Simulation summary

Pu2ThNa3Se6 (C2/m) / r2SCAN+rVV10 / resistivity times mean free path along worst axis 430 ×10⁻¹⁶ Ω m² / spin polarisation of current 100 %
AlGaCu2Pd2Ti2 (P-4m2) / DFT (r2SCAN) / resistivity times mean free path along worst axis 18.0 ×10⁻¹⁶ Ω m²
Ca8AuGa2 (C2/m) / DFT (r2SCAN) / resistivity times mean free path along worst axis 65.0 ×10⁻¹⁶ Ω m²
ZnPd2Ba6 (P-31m) / DFT (r2SCAN) / resistivity times mean free path along worst axis 71.1 ×10⁻¹⁶ Ω m² / spin polarisation of current -14 %
Li4RhIrGa2 (P-4m2) / DFT (r2SCAN) / resistivity times mean free path along worst axis 12.7 ×10⁻¹⁶ Ω m²
IrNi14Mg (Amm2) / DFT (r2SCAN) / resistivity times mean free path along worst axis 11.5 ×10⁻¹⁶ Ω m² / spin polarisation of current 45 %
Ga4NiCo2 (I4/mmm) / DFT (r2SCAN) / resistivity times mean free path along worst axis 14.0 ×10⁻¹⁶ Ω m²
MnV12Si3 (Pmmm) / DFT (r2SCAN) / resistivity times mean free path along worst axis 19.2 ×10⁻¹⁶ Ω m² / spin polarisation of current -34 %